Calculated properties

According to r2SCAN+rVV10, a (100)-oriented InAl2BiSb2 surface in I-4m2 has a surface energy σ of 0.63 J/m^2.